First-principles data

PBE+D3(BJ) gives a sheet of WMoTe4 [Pmn21] (2 layers) an average distance from each atom to its closest neighbor of 2.740 Å, a thickness d from the bottommost to the topmost atom of 10.98 Å and a mean layer spacing of 6.826 Å.
DFT-PBEsol gives the (010) LaO6Sc2Y surface [Cm, #8] (6.9 Å thick) an average distance from each atom to its closest neighbor of 2.042 Å, a vertical distance between the film's topmost and bottommost nuclei of 5.623 Å and a closest atom–atom distance of 1.886 Å.
DFT-PBE predicts that the (010) surface of Ba2LaTaO6 [C2/m] (6.1 Å film) has an average distance from each atom to its closest neighbor of 2.151 Å, a vertical distance between the film's topmost and bottommost nuclei of 4.927 Å and a closest atom–atom distance of 1.868 Å.
DFT-PBE predicts that the (110) TaV4 surface [C2/m, #12] (8.1 Å thick) has an average distance from each atom to its closest neighbor of 2.443 Å, a vertical distance between the film's topmost and bottommost nuclei of 6.838 Å and a closest atom–atom distance of 2.245 Å.
DFT-PBEsol gives a (110)-oriented film of AlNi (thickness ≈ 8 Å, Ge substituted for the outermost Al) an average distance from each atom to its closest neighbor of 2.458 Å, a thickness d from the bottommost to the topmost atom of 6.319 Å and a substituent–host nearest-neighbor distance in the film of 2.489 Å.
DFT-PBE gives the (010) surface of Sr2HfO4 [Pbam] (10.3 Å film) an average distance from each atom to its closest neighbor of 2.191 Å, a vertical distance between the film's topmost and bottommost nuclei of 8.810 Å and a closest atom–atom distance of 2.052 Å.
DFT-PBEsol gives the (010) AlIn3Pt2 surface [Cmmm, #65] (18.8 Å thick) an average distance from each atom to its closest neighbor of 2.629 Å, a vertical distance between the film's topmost and bottommost nuclei of 17.96 Å and a closest atom–atom distance of 2.536 Å.
DFT-PBEsol gives the (100) tetragonal O3W surface [P4/ncc, #130] (13.2 Å thick) an average distance from each atom to its closest neighbor of 1.806 Å, a vertical distance between the film's topmost and bottommost nuclei of 13.27 Å and a closest atom–atom distance of 1.714 Å.